Within r2SCAN+rVV10 on rev-vdW-DF2 geometries, an ordered monolayer of the silanetriol C8H20O3Si (O-H* + R-Si(OH)3 → O-Si(OH)2R* + H2O, R = octyl) on hydroxylated m-ZrO₂(1̄11), 4.5 bridging OH groups per nm² (4.51 molecules per square nanometre, with 2 in the computational cell) (remark: this kind of calculation missed its lab check; such changes were mostly too negative; the silanes aren't cross-linked; includes a rearrangement of the surface) is found to have a surface-dipole contribution to the work function change on coating (vacuum-level step, no band bending) of 0.08 eV.
Within HSE06 on r2SCAN geometries, an added Ru atom in a-Ge₂As₃Se₅ (Fermi level in the centre of the gap) (remark: not checked against measurements; a learned potential made the glass; the guest binds to a flaw of the glass in some cells) is found to have a most stable charge state of 0.00 e.